Simulation summary

PbZnTe2 (space group R3m, #160), (0001) biaxial strain, ε = +1%
functional: LDA
volume: 33.1 Å³/atom

TaPd9Ga2 (space group I4/mmm, #139), ordering with I4/mmm symmetry, 56% of pairs unlike
functional: r²SCAN
density of states within about 0.4 eV of the Fermi level: 0.421 states/eV per atom
energy relative to the P4/mmm order: 6.677 meV/atom

Ti5ZnSi2 (space group I4/mmm)
functional: PET-OMAD-S (machine-learned potential)
shear modulus (Hill average): 52.58 GPa
Young's modulus (Hill average): 137.1 GPa
elastic constant C11: 155.4 GPa
elastic constant C12: 98.93 GPa
elastic constant C13: 95.57 GPa
elastic constant C33: 158.5 GPa

Li6PO5Br (space group F-43m, #216)
functional: DD-RSH-CAM
calculated band gap: 9.01 eV

MoCr3B4 (space group Pm, #6)
functional: GGA-PBEsol
formation energy: -0.51 eV/atom

Co3NiCu2 (space group P4mm)
functional: LDA
density of states within about 0.2 eV of the Fermi level: 1.061 states/eV per atom
spin polarisation near the Fermi level: -66.19 %
largest spin moment on one atom: 1.585 μB

Fe6CoNi5 (space group P2/m, #10), at p = 9 GPa
functional: GGA-PBEsol
volume: 10.3 Å³/atom

Zr4TaC4 (space group I4/m)
functional: r²SCAN
density of states within about 0.2 eV of the Fermi level: 0.464 states/eV per atom